underdense amorphous InGaZnO4 of density 5.53 g/cm³, Zn atom (bonded to 4 O; 2.97 Å from the defect) at an O vacancy holding one H (charge -1; as H on metal; the missing O was bonded to 1 In, 1 Ga and 1 Zn; nearest metals Zn at 1.8 Å, In at 2.4 Å, Ga at 2.8 Å, In at 2.9 Å and Zn at 3.0 Å)
functional: LAK on r2SCAN geometries
remark: such values missed their lab check; a learned potential made the glass; metals trap two of the electrons, and in HSE06 such forms are almost never as stable as charge +1; includes a lasting rearrangement of the glass
C_Q(⁶⁷Zn): 7.0 MHz